First-principles data

cleavage of Si2Cl6* to 2 SiCl3* on Si-terminated C54-TiSi2(111) at 3.7 CH3CH(CH3)O nm⁻² precoverage, lateral cell area: 1.36 nm² / r2SCAN+rVV10//rev-vdW-DF2 (remark: the same calculation in rev-vdW-DF2 missed its lab check on clean surfaces' barriers; the barrier may be too high, as the path starts above the reactants' lowest state; the surface itself rearranges; the layer rearranges into a higher form than its reference, and a lower one may exist; only an estimate, as no saddle converged) / ETS relative to the gas-phase reactant: 1.48 eV
HCOOH(a) → COOH(a) + H(a) on the Ru(0001) surface with a preadsorbed oxygen density of 5.9 atoms/nm², lateral cell area: 1.02 nm² / rev-vdW-DF2 (remark: this method missed its lab check on clean surfaces' barriers; the barrier may be too high, as the path starts above the reactants' lowest state; any barrier to entering the layer is left out) / ETS relative to the gas-phase reactant: -0.16 eV